When thermal ALD Cu from the aminoalkoxide Cu(dmap)2 with subsequent O₃ exposures on Cu(111) (doses: 10 Pa for 2 s then 100 Pa for 10 s, with 5 s purges, dmap: 1-dimethylamino-2-propoxide) is calculated with a mean-field microkinetic model on RPBE//rev-vdW-DF2 (worse than guessing on published processes) (remark: this model missed its lab check; deposition by the precursor itself is probably false at low temperatures; the growth of metal is probably false, as such processes give oxides; the precursor already loosens a ligand as it lands; the model has no sink for the precursor's carbon, so any that stays limits growth; saturation is unsure, as dense layers rebuild the surface; no growth of Cu, with solid CuO favoured; that may be false, as this functional puts deposition too far uphill), the net Cu GPC at 100 °C is 0.00 atoms/nm² and the net Cu GPC at 200 °C is 0.00 atoms/nm².